Calculated properties

Q: What does HSE06 with spin-orbit coupling where it matters, over all directions give for ordered In<sub>0.75</sub>Ga<sub>0.25</sub>N (Cm)?
A: The electron effective mass is 0.11 m_e.

Task: estimate the HSE06 with spin-orbit coupling where it matters, over all directions result for GaZnPS (R3m).
Answer: electron effective mass 0.37 m_e

Q: What does HSE06 with spin-orbit coupling where it matters, over all directions give for CdTeI (C2/m)?
A: The electron effective mass is 0.28 m_e.

Task: estimate the HSE06 with spin-orbit coupling where it matters, over all directions result for SrGa2Si2O8 (Pnma) (carriers: electrons).
Answer: electron effective mass 0.47 m_e

Q: What does HSE06 with spin-orbit coupling where it matters, over all directions give for SrIn2P2 (P63/mmc)?
A: The electron effective mass is 0.12 m_e.

Task: estimate the HSE06 with spin-orbit coupling where it matters, over all directions result for ordered ZnSe<sub>0.75</sub>S<sub>0.25</sub> (P-43m).
Answer: electron effective mass 0.16 m_e

Task: estimate the r2SCAN+rVV10, without spin-orbit coupling, over all directions result for In2AlN3 (Cmc21).
Answer: electron effective mass 0.16 m_e

Task: estimate the HSE06 with spin-orbit coupling where it matters, over all directions result for magnesium metaborate (MgB<sub>2</sub>O<sub>4</sub>) (C2/c).
Answer: electron effective mass 0.58 m_e

Q: What does HSE06 with spin-orbit coupling where it matters, over all directions give for orthorhombic ZnSnN2 (Pna21) (carriers: electrons)?
A: The electron effective mass is 0.13 m_e.

Task: estimate the r2SCAN+rVV10, without spin-orbit coupling, over all directions result for MgZn2S3 (Cmc21).
Answer: electron effective mass 0.24 m_e

Q: What does HSE06 with spin-orbit coupling where it matters, over all directions give for ordered MgTe<sub>0.5</sub>Se<sub>0.5</sub> (R3m)?
A: The electron effective mass is 0.22 m_e.

Q: What does HSE06 with spin-orbit coupling where it matters, over all directions give for BaGe2 (Pnma)?
A: The electron effective mass is 0.43 m_e.